## MgZn2Se3 (Pmm2)
DFT-PBEsol results
hole effective mass (harmonic mean over directions): 0.292 m₀

## wurtzite beryllium selenide
revPBE+D3(BJ) results
hole effective mass (harmonic mean over directions): 0.435 m₀

## tetragonal barium titanium oxide, uniaxial strain ∥ [100]: -0.5%
DFT-PBE results
remark: doubtful
hole effective mass (harmonic mean over directions): 1.283 m₀

## monoclinic ordered MoS0.25Se1.75 (Cm), uniaxial [010] strain of +1.6%, laterally clamped
DFT (LDA) results
hole effective mass (harmonic mean over directions): 0.812 m₀